Computed values

purple plague (Al₂Au), substitutional zinc on the gold site, 1 out of 16 by DFT (r2SCAN) (remark: doubtful) → density of states within about 0.4 eV of the Fermi level 0.309 states/eV per atom
HfSSe (space group P3m1), neutral vacant selenium site, 27-site supercell by PBE+D3(BJ) → calculated widest gap near the Fermi level 0.924 eV, calculated gap between filled and empty levels 0.000 eV
SrFe2As2 (space group I4/mmm), (100) surface, 6.0 Å film by DFT (PBE) → net magnetic moment 0.88 μB/atom
FeNi₃, (111) film, ~8 Å thick, outermost Ni replaced by Pd by DFT (PBE) (remark: doubtful) → net magnetic moment 1.09 μB/atom
ordered ZnS₀.₇₅Te₀.₂₅ (space group P3m1), (112̄0) surface plane, 3.9 Å thick film by DFT (PBEsol) → calculated band gap 2.91 eV
Ga₃AsP₂O₁₂ (space group C2) by DFT (PBEsol) (remark: doubtful) → hole mass (harmonic mean over directions) 3.561 m_e
MgPbSe₂ (space group R3̄m) by SCAN (remark: doubtful: it includes the strain energy of another functional's geometry) → formation energy -0.97 eV/atom
ordered Ga₀.₅Al₀.₅As₀.₅Sb₀.₅ (space group Pmm2), substitutional tin on the antimony site, 1-in-8 doping, with -3% equibiaxial strain parallel to (001), a {001} plane of the underlying tetragonal lattice by DFT (PBE) (remark: doubtful) → net spin moment of the cell 0.364 μB, largest spin moment on one atom 0.048 μB